Simulation summary

According to LDA, trigonal RuIrCo (#156) (remark: doubtful: it includes the strain energy of another functional's geometry) has a formation energy of 0.04 eV/atom. At the mTASK level, monoclinic Au4Al4TeSe7 (#6) shows a calculated smallest direct gap of 2.541 eV. At the r2SCAN level, rhombohedral potassium hexafluoroiodate (#166) shows a median energy of the optical transitions of 8.446 eV. According to PBEsol, SnGe2SeTe2 (Cm) (-1.5% uniaxial strain along [010]) has an energy relative to the unstrained cell of 1.316 meV/atom and a uniaxial stress, positive in tension of -1.018 GPa.